Computed values

r2SCAN meta-GGA predicts that VRhPt4 [#36] (remark: metallic, and in good metals electrons carry most of the heat) has a K/G of 2.19, a longitudinal speed of sound of 4.75 km/s, a sound velocity vT (shear mode) of 2.53 km/s, an average speed of sound of 2.83 km/s, a Debye temperature TD of 345 K and a minimum lattice thermal conductivity of 0.91 W/m-K.